1. zirconium disulphide (space group P6<sub>3</sub>mc, no. 186), P<sub>S</sub> center, Wyck. 2b, frac. coords. 1/3 2/3 0.38: r2SCAN+rVV10 with HSE06 band edges zero phonon line (electron capture at charge 0) 1.17 eV, relaxation energy (electron capture at charge 0) 0.48 eV, mean phonon energy (electron capture at charge 0) 30 meV, lower bound on the Huang Rhys factor (electron capture at charge 0) 16.3, classical barrier to nonradiative capture (electron capture at charge 0) 0.24 eV, emission peak if radiative (electron capture at charge 0) 0.68 eV
2. diarsenic triselenide (space group Pnma, no. 62), As<sub>i</sub> center: DD-RSH-CAM (remark: The perfect crystal gains by a distortion that a defect or a carrier set off in another calculation, so it is probably unstable at 0 K, and these numbers are for the undistorted form) transition level above valence band (+3/+1) 0.98 eV, transition level below conduction band (+3/+1) 0.23 eV